DFT results

r2SCAN gives orthorhombic GaSc4S2 [Cmcm] a CIELAB lightness L* of 74, an a* value of 1, a yellowness (b*) of 7 and a C* of 7.
r2SCAN gives Ba5ZnIn4 [P4/mmm] a CIELAB lightness L* of 85, an a* value of -2, a yellowness (b*) of 2 and a C* of 3.
r²SCAN+rVV10 predicts that monoclinic Y2LaCaAs4 [P2/m] has a CIELAB lightness L* of 59, an a* value of 2, a yellowness (b*) of -1 and a C* of 2.
r2SCAN gives tetragonal Mo2YGe2C [P4/mmm] a CIELAB lightness L* of 77, an a* value of 2, a yellowness (b*) of 7 and a C* of 7.